Q: What does optB88-vdW//r²SCAN+rVV10 give for the reaction [C2H3O2]* + HfCp2Cl2 → Cl* + [C2H3O2]Hf(C5H5)2Cl (HfCp2Cl2 = dichlorobis(cyclopentadienyl)hafnium) at a full inhibitor layer of acetic acid (bound by AcOH + OH* → C2H3O2* + H2O; 3.4 per nm²) on amorphous SiO2 with 4.1 OH per nm² (1.45 nm² cell) (remark: not checked against measurements; one patch of a glass that a learned potential made; the slab has a lower form)?
A: The overall reaction energy, separated reactants to separated products is 0.44 eV.

Q: What does r²SCAN on r²SCAN+rVV10 geometries give for intact adsorbed SiH(NMe2)3 on amorphous InGaZnO4 with a surface OH density of 6.9 nm⁻² (adsorbed at an areal density of 0.86/nm²) (remark: one small patch, and a learned potential made the glass; the surface is metastable, as it has a lower form; at best metastable, as a reacted form is lower)?
A: The vacuum level (VL) shift due to the adsorbate, referenced to the adsorbate-free surface is -0.43 eV.